compound  symmetry  case  theory  remark  result
FeNbF6  Fm-3m  -  LDA+U  -  density of electronic states g(E) within roughly 0.2 eV on either side of the Fermi level 0.594 states/eV per atom; degree of spin polarisation around EF -100 %; largest local magnetic moment (spin contribution) 3.837 Bohr magnetons
TaCdN2  I41/amd, tetragonal  -  r2SCAN+SOC  -  density of electronic states g(E) within roughly 0.2 eV on either side of the Fermi level 0.457 states/eV per atom
Ga3InBa  I-4m2, tetragonal  (001)-plane biaxial strain: +3%, cell clamped out of plane  DFT-PBEsol  -  density of electronic states g(E) within roughly 0.2 eV on either side of the Fermi level 0.288 states/eV per atom; E_strained − E_unstrained 12.83 meV atom⁻¹; mean in-plane stress (negative in compression) 2.744 GPa
Ga5Zr3  Pmmm, orthorhombic  -  BLYP  -  density of electronic states g(E) within roughly 0.2 eV on either side of the Fermi level 0.554 states/eV per atom
Ni2PdMoGe2  P4mm, tetragonal  [001] axis strained uniaxially by -1%  TPSS  -  density of electronic states g(E) within roughly 0.2 eV on either side of the Fermi level 0.831 states/eV per atom
Ga2Ag2Ir2TiHf  P-4m2, tetragonal  constrained to the HfTiIr2Cu2Ga2 lattice  DFT-PBEsol  -  density of electronic states g(E) within roughly 0.2 eV on either side of the Fermi level 0.647 states/eV per atom
L11 AgPd  -  -  DFT-r2SCAN  -  density of electronic states g(E) within roughly 0.2 eV on either side of the Fermi level 0.441 states/eV per atom; mean Fermi velocity ⟨vF⟩ 6.899 10⁵ m/s; direction-averaged Drude plasma frequency 6.431 eV; ħω_p,ab 6.604 eV; unscreened plasma frequency along c 6.070 eV; (ρλ)_avg over directions 9.472 10⁻¹⁶ Ω m²
Gd2N  R-3m, rhombohedral  -  DFT-PBEsol  -  density of electronic states g(E) within roughly 0.2 eV on either side of the Fermi level 0.815 states/eV per atom; mean Fermi velocity ⟨vF⟩ 2.649 10⁵ m/s; degree of spin polarisation around EF -50.85 %; largest local magnetic moment (spin contribution) 7.004 Bohr magnetons
Cu2Ni3La  P6/mmm, hexagonal  (0001) biaxial strain, ε = -1.2%  r2SCAN+SOC  -  density of electronic states g(E) within roughly 0.2 eV on either side of the Fermi level 0.553 states/eV per atom; E_strained − E_unstrained 3.456 meV atom⁻¹; mean in-plane stress (negative in compression) -3.189 GPa
InAg2Ta  P4mm, tetragonal  -  SCAN  -  density of electronic states g(E) within roughly 0.2 eV on either side of the Fermi level 0.378 states/eV per atom; mean Fermi velocity ⟨vF⟩ 5.643 10⁵ m/s
PtIrMo4Nb2  Pm, monoclinic  -  DFT-PBEsol  -  density of electronic states g(E) within roughly 0.2 eV on either side of the Fermi level 1.135 states/eV per atom; Voigt–Reuss–Hill shear modulus 102.0 GPa; modulus of elasticity (Hill average) 271.8 GPa; Poisson's ratio (Hill) 0.332; aggregate compressional wave velocity VP 5.666 km/s; S-wave velocity of the polycrystalline material 2.839 km/s
Au4Si  I-42m, tetragonal  [110] axis strained uniaxially by -1.5%  DFT-r2SCAN  -  density of electronic states g(E) within roughly 0.2 eV on either side of the Fermi level 0.105 states/eV per atom; E_strained − E_unstrained 0.282 meV atom⁻¹; uniaxial stress (tension positive) -0.397 GPa
Sc2CoPd  P4/mmm  -  DFT-r2SCAN  -  density of electronic states g(E) within roughly 0.2 eV on either side of the Fermi level 0.382 states/eV per atom; mean Fermi velocity ⟨vF⟩ 6.342 10⁵ m/s; degree of spin polarisation around EF 33.81 %; largest local magnetic moment (spin contribution) 1.394 Bohr magnetons
Al3Ni2Co  P-3m1, trigonal  -  DFT (LDA)  -  density of electronic states g(E) within roughly 0.2 eV on either side of the Fermi level 0.619 states/eV per atom
Zn3HfIn2  P4/mmm, tetragonal  -  mBEEF  -  density of electronic states g(E) within roughly 0.2 eV on either side of the Fermi level 0.355 states/eV per atom
ZnPdZr4  Cmmm, orthorhombic  -  r2SCAN+SOC  -  density of electronic states g(E) within roughly 0.2 eV on either side of the Fermi level 0.541 states/eV per atom
Al4Ni2TaTi  Pmm2, orthorhombic  -  DFT-HSE06  -  density of electronic states g(E) within roughly 0.2 eV on either side of the Fermi level 0.368 states/eV per atom; Voigt–Reuss–Hill shear modulus 49.07 GPa; modulus of elasticity (Hill average) 132.2 GPa; Poisson's ratio (Hill) 0.347; aggregate compressional wave velocity VP 5.641 km/s; S-wave velocity of the polycrystalline material 2.730 km/s
GaCaSiN  P4/nmm, tetragonal  -  DFT-r2SCAN  -  density of electronic states g(E) within roughly 0.2 eV on either side of the Fermi level 0.129 states/eV per atom
Nb3CN2  P-62m, hexagonal  -  WC  -  density of electronic states g(E) within roughly 0.2 eV on either side of the Fermi level 0.440 states/eV per atom
CaYPt2  P4/mmm  -1.5% uniaxial strain along [001]  DFT-r2SCAN  -  density of electronic states g(E) within roughly 0.2 eV on either side of the Fermi level 0.403 states/eV per atom; mean Fermi velocity ⟨vF⟩ 7.456 10⁵ m/s; E_strained − E_unstrained 1.206 meV atom⁻¹; uniaxial stress (tension positive) -1.381 GPa
Mn3Nb2Sc  P4/mmm, tetragonal  pressurized to 2 GPa  DFT-r2SCAN  doubtful: the run may have ended in a false, metastable or unconverged electronic or spin state  density of electronic states g(E) within roughly 0.2 eV on either side of the Fermi level 0.672 states/eV per atom; degree of spin polarisation around EF -66.09 %; largest local magnetic moment (spin contribution) 2.683 Bohr magnetons
NbPdGe  I4/mmm  -  vdW-DF-cx  -  density of electronic states g(E) within roughly 0.2 eV on either side of the Fermi level 0.533 states/eV per atom
MgFe2Y3  P4/mmm, tetragonal  -  DFT-HSE06  doubtful: it relaxed to a cell whose proportions differ from the given one's by over 8%  density of electronic states g(E) within roughly 0.2 eV on either side of the Fermi level 0.482 states/eV per atom; degree of spin polarisation around EF 14.75 %; Voigt–Reuss–Hill shear modulus 32.50 GPa; modulus of elasticity (Hill average) 80.51 GPa; elastic stiffness c11 85.44 GPa; elastic stiffness c12 41.13 GPa
VPtGe  P21/m  +1.5% biaxial strain in the (100) plane  DFT-HSE06  -  density of electronic states g(E) within roughly 0.2 eV on either side of the Fermi level 0.346 states/eV per atom; E_strained − E_unstrained 5.783 meV atom⁻¹; mean in-plane stress (negative in compression) 4.153 GPa